Simulation summary

rSCAN gives Pt substituting for Ag in Au5Ag (P-6m2) (1 in 4) (remark: doubtful: it includes the strain energy of another functional's geometry) a substitution energy E_sub of 0.18 eV. vdW-DF3-opt1 gives Hf-site Te in tetragonal hafnium oxide (HfO2) (P42/nmc) (1 in 16) a substitution energy E_sub of 8.78 eV. HSE gives Sc-site Ti in ScAlO3 perovskite (Pnma) (1 in 8) (remark: doubtful: it includes the strain energy of another functional's geometry) a substitution energy E_sub of 1.98 eV. GGA-PBEsol predicts that Na-site Mg (site 1 of 2) in weberite-type Na2Te2O7 (1 in 8) has a substitution energy E_sub of -1.71 eV. PET-OMat-S (machine-learned potential) predicts that Ag-site In in tetragonal intermetallic MgY3Ag4 (P4/mmm) (1 in 16) has a substitution energy E_sub of -0.37 eV. r²SCAN gives Ga-site Si (site 5 of 6) in monoclinic InGa6As6Sb (Cm) (1 in 18) (remark: doubtful) a substitution energy E_sub of 1.58 eV. HSE predicts that Fe-site Pd in L12 Ni3Fe (1 in 8) (remark: doubtful: it includes the strain energy of another functional's geometry) has a substitution energy E_sub of 1.17 eV. MACE-MPA-0 (machine-learned potential) gives Bi-site Pb in cubic intermetallic NiBi2 (Pa-3) (1 in 16) a substitution energy E_sub of 0.19 eV.